Computed values

one H atom on free-standing monolayer h-BN with a 21.8° tilt boundary of pentagons and heptagons, with B-B bonds, the relaxed defect's two sides differ, and one is called the upper by RPBE-D3(0) on r2SCAN+rVV10 geometries (remark: r2SCAN+rVV10 missed the one such barrier measured; partly strain, at r2SCAN+rVV10's lattice constant) -> E_TS for permeation (relative to the free atom) 0.19 eV, E_TS for penetration relative to ½ H2 2.47 eV, energy relative to an adatom on the pristine sheet, at the transition state for passing through 0.24 eV
reaction SiH3CH3* → CH3* + SiH3* on Si-terminated PtSi(011) (axes b < a < c) precovered with 5.1 F per nm², 1.58 nm² cell by rev-vdW-DF2 (remark: this method missed its lab check on clean surfaces' barriers; it may split as it lands) -> forward activation barrier from the adsorbed reactant 2.10 eV